Simulation summary

Within DFT (LDA), the (110) surface of Zr3Fe2Cu (P4/mmm) (6.6 Å film) (remark: doubtful: it includes the strain energy of another functional's geometry) is found to have a surface energy of 2.02 J/m2. Within HISS, the (110) surface of SrCaAg (C2/m) (4.0 Å film) (remark: doubtful: it includes the strain energy of another functional's geometry) is found to have a surface energy of 0.58 J/m2. Within DFT (r2SCAN), HfZrTi2N4(11-20) surface (#166) (4.7 Å thick film) is found to have a surface energy of 2.99 J/m2. MgGa2(0001) surface (#194) (10.2 Å thick film) was studied in PET-OMAD-S (machine-learned potential), where its surface energy equals 1.31 J/m2. Within DFT (LDA), InSbSe2(11-20) surface (#166) (18.7 Å thick film) (remark: doubtful: it includes the strain energy of another functional's geometry) is found to have a surface energy of 0.50 J/m2. The (110) surface of Ca4PdIn (C2/c) (14.5 Å film) was studied in DFT (PBEsol), where its surface energy equals 0.66 J/m2. The (010) surface of InPd4Sb3 (Imm2) (16.8 Å film) was studied in MACE-MPA-0 (machine-learned potential), where its surface energy equals 0.90 J/m2. The (100) surface of CdHgZnS3 (P21) (18.1 Å film) was studied in DFT (r2SCAN), where its surface energy equals 0.35 J/m2. Mg2CdZn2S5(100) surface (#119) (3.9 Å thick film) was studied in DFT (r2SCAN), where its surface energy equals 0.48 J/m2. RbLi2SbBr6(10-10) surface (#148) (7.9 Å thick film) was studied in DFT (r2SCAN) (remark: doubtful: it includes the strain energy of another functional's geometry), where its surface energy equals 0.17 J/m2. Within hybrid DFT (HSE06), Y2Ge3N4O3(100) surface (#113) (3.9 Å thick film) is found to have a surface energy of 1.94 J/m2. The (010) surface of MoCoNi2Si5 (Imm2) (7.6 Å film) was studied in r2SCAN+rVV10 (remark: doubtful: it includes the strain energy of another functional's geometry), where its surface energy equals 1.90 J/m2. KHfO3(001) surface (#15) (8.3 Å thick film) was studied in DFT (PBEsol), where its surface energy equals 0.98 J/m2. BeHg4Te5(010) surface (#8) (4.5 Å thick film) was studied in hybrid DFT (HSE06), where its surface energy equals 0.09 J/m2. The (11-20) surface of Ti3AgTe6 (R-3) (6.6 Å film) was studied in hybrid DFT (HSE06) (remark: doubtful: it includes the strain energy of another functional's geometry), where its surface energy equals 0.36 J/m2. Within SevenNet-l3i5 (machine-learned potential), the (001) surface of Fe4Pt3Pd2 (C2/m) (7.7 Å film) is found to have a surface energy of 1.91 J/m2. Rh4Ni3Ge(100) surface (#139) (5.7 Å thick film) was studied in DFT (PBEsol), where its surface energy equals 2.33 J/m2. ordered CoSn0.5Ge0.5(001) surface (#14) (8.1 Å thick film) was studied in hybrid DFT (HSE06) (remark: doubtful: it includes the strain energy of another functional's geometry), where its surface energy equals 2.05 J/m2. Within EAM (force field), TaCoNi2(100) surface (#119) (5.4 Å thick film) is found to have a surface energy of 2.15 J/m2. Within WC, Mg8Ag2In(010) surface (#44) (21.3 Å thick film) (remark: doubtful: it includes the strain energy of another functional's geometry) is found to have a surface energy of 0.78 J/m2. Within DFT (PBEsol), MgSc2Mn(110) surface (#123) (8.9 Å thick film) is found to have a surface energy of 1.29 J/m2. Y5PdIn4(101) surface (#123) (13.8 Å thick film) was studied in optB88-vdW (remark: doubtful: it includes the strain energy of another functional's geometry), where its surface energy equals 1.31 J/m2. Within PET-OMat-S (machine-learned potential), Rh2Cu5(110) surface (#15) (8.3 Å thick film) is found to have a surface energy of 1.86 J/m2. Within PET-OMAD-S (machine-learned potential), Cd3STe2(11-20) surface (#156) (11.1 Å thick film) is found to have a surface energy of 0.22 J/m2.